DFT results

Task: estimate the DFT (PBEsol) result for Pd5CdP (P4/mmm) (on the lattice of Pd5GaP).
Answer: room-temperature resistivity 9.5 μΩ-cm

Q: What does DFT (PBEsol) give for ScW2Al4 (I4/mmm)?
A: The room-temperature resistivity is 19.6 μΩ-cm.

Task: estimate the r2SCAN meta-GGA result for ordered Nb<sub>0.5</sub>Ta<sub>0.5</sub>Mo<sub>2</sub> (P3m1, #156).
Answer: room-temperature resistivity 5.1 μΩ-cm

Q: What does DFT (PBEsol) give for TaW2 (Fd-3m) (on the lattice of TaV2)?
A: The room-temperature resistivity is 71.5 μΩ-cm.

In experiments on unstrained TaGe0.5Si1.5 (alloy, P6222), the resistivity is 73 μΩ cm (298 K).
Q: What does r2SCAN meta-GGA give for Ta2GeSi3 (P4/nmm) (on the lattice of W2GeSi3)?
A: The room-temperature resistivity is 8.4 μΩ-cm.

Task: estimate the r2SCAN meta-GGA result for AlNTiV (P-6m2, #187).
Answer: room-temperature resistivity 44.5 μΩ-cm

Q: What does r2SCAN meta-GGA give for TaTiW<sub>6</sub> (Cmmm, #65)?
A: The room-temperature resistivity is 5.9 μΩ-cm.

Q: What does r2SCAN meta-GGA give for Ti4MoAl3 (I4/mmm) (remark: doubtful)?
A: The room-temperature resistivity is 97.9 μΩ-cm.

Q: What does DFT (PBEsol) give for CaIrLa (P3m1, #156) (remark: doubtful)?
A: The room-temperature resistivity is 58.5 μΩ-cm.

Task: estimate the r2SCAN meta-GGA result for Hf2SnAs3 (P-4m2).
Answer: room-temperature resistivity 34.6 μΩ-cm

Q: What does DFT (PBEsol) give for TiPtSi (P63mc) (on the lattice of TiCoSi)?
A: The room-temperature resistivity is 29.2 μΩ-cm.

Q: What does DFT (PBEsol) give for Mo<sub>4</sub>PtRh<sub>3</sub> (Fmm2, #42)?
A: The room-temperature resistivity is 10.8 μΩ-cm.

Q: What does r2SCAN meta-GGA give for NV<sub>2</sub>Zr (P4/nmm, #129) (at the lattice parameters of ZrTa<sub>2</sub>N) (remark: doubtful)?
A: The room-temperature resistivity is 265.0 μΩ-cm.

Q: What does DFT (PBEsol) give for Cd<sub>4</sub>LaY (F-43m, #216) (at the lattice parameters of Mg<sub>4</sub>LaY)?
A: The room-temperature resistivity is 72.9 μΩ-cm.

Task: estimate the DFT (PBEsol) result for Ag<sub>2</sub>RuSc<sub>3</sub> (P4/mmm, #123).
Answer: room-temperature resistivity 15.0 μΩ-cm

Q: What does DFT (PBEsol) give for W5MoSi2 (P-4m2) (on the lattice of V5MoSi2)?
A: The room-temperature resistivity is 8.4 μΩ-cm.